NiMnO3 (Pnma), (121) surface | r2SCAN+U (remark: perhaps lowered by a distortion) | specific surface energy 1.3 J/m^2
orthorhombic BiTa3O10 (011) (#25) | DFT-r2SCAN | specific surface energy 0.7 J/m^2
tetragonal NiSb2O6 (101) (#136) | r2SCAN+U | specific surface energy 1.6 J/m^2
monoclinic Cs2HgSiTe4 (11-1) (#15) | r2SCAN+rVV10 (remark: perhaps lowered by a distortion) | specific surface energy 0.2 J/m^2
MoTc (P-3m1), (02-21) surface | r2SCAN+rVV10 | specific surface energy 3.4 J/m^2
perovskite BaHfS3 (010) | r2SCAN+rVV10 (remark: may be polar) | specific surface energy 0.8 J/m^2
SbClF6 (C2/m), (11-1) surface | r2SCAN+rVV10 | specific surface energy 0.1 J/m^2
NaCl-type InP (210) | DFT-r2SCAN | specific surface energy 0.6 J/m^2 [experimental value: InP (F-43m): surface energy 0.86 J/m² (single crystal, (110) face, indentation bend fracture)]
monoclinic Sc3TaO7 (110) (#8) | DFT-r2SCAN | specific surface energy 0.9 J/m^2
trigonal Mg2AsI6Br (0001) (#147) | DFT-r2SCAN | specific surface energy 0.0 J/m^2
orthorhombic Sr5Sb2O2 (110) (#46) | r2SCAN+rVV10 | specific surface energy 0.8 J/m^2
tetragonal ordered Hf0.5Zr0.5Au2 (111) (#123) | DFT-r2SCAN | specific surface energy 1.5 J/m^2
triclinic PbBi6O12 (-111) (#2) | DFT-r2SCAN (remark: perhaps lowered by a distortion) | specific surface energy 0.3 J/m^2
monoclinic Bi2MnTiO6 (010) (#7) | r2SCAN+U | specific surface energy 0.8 J/m^2
hexagonal Rh3PbSn2 (10-10) (#189) | DFT-r2SCAN | specific surface energy 1.3 J/m^2
tetragonal ScMn2Co4Ga (100) (#123) | DFT-r2SCAN | specific surface energy 1.9 J/m^2